Simulation summary

When orthorhombic Ca2LaH2F5 (Imm2, No. 44) is calculated with r²SCAN, the pressure derivative of the highest zone-centre vibrational frequency is 11.84 cm⁻¹ per GPa, the Grüneisen constant of the highest-wavenumber vibration at the Brillouin zone centre is 1.06, the pressure derivative of the highest Raman-active phonon frequency is 11.84 cm⁻¹ per GPa, the minimum Grüneisen parameter of zone-center modes above 50 cm⁻¹ is 0.69, the bulk modulus from hydrostatic compression is 91 GPa and the highest Γ-point phonon frequency without LO–TO splitting is 1025 cm^-1.
We ran r²SCAN on orthorhombic MgTeO4 (Cmmm, No. 65) and found that its pressure derivative of the highest zone-centre vibrational frequency is 5.45 cm⁻¹ per GPa, its Grüneisen constant of the highest-wavenumber vibration at the Brillouin zone centre is 0.91, its dω/dP of the highest Raman-active mode is 5.45 cm⁻¹ per GPa, its minimum Grüneisen parameter of zone-center modes above 50 cm⁻¹ is -2.31, its bulk modulus from hydrostatic compression is 132 GPa and its highest Γ-point phonon frequency without LO–TO splitting is 789 cm^-1.
When trigonal Ra2IF3 (P-3m1, No. 164) is calculated with r²SCAN, the pressure derivative of the highest zone-centre vibrational frequency is 8.80 cm⁻¹ per GPa, the Grüneisen constant of the highest-wavenumber vibration at the Brillouin zone centre is 1.25, the dω/dP of the highest Raman-active mode is 9.79 cm⁻¹ per GPa, the minimum Grüneisen parameter of zone-center modes above 50 cm⁻¹ is -0.10, the bulk modulus from hydrostatic compression is 38 GPa and the highest Γ-point phonon frequency without LO–TO splitting is 265 cm^-1.
We ran r²SCAN on tetragonal BaPaO2N (P4/mbm, No. 127) and found that its pressure derivative of the highest zone-centre vibrational frequency is 5.90 cm⁻¹ per GPa, its Grüneisen constant of the highest-wavenumber vibration at the Brillouin zone centre is 1.17, its pressure derivative of the highest Raman-active phonon frequency is 7.15 cm⁻¹ per GPa, its minimum Grüneisen parameter of zone-center modes above 50 cm⁻¹ is -0.39, its bulk modulus from hydrostatic compression is 137 GPa and its highest Γ-point phonon frequency without LO–TO splitting is 689 cm^-1.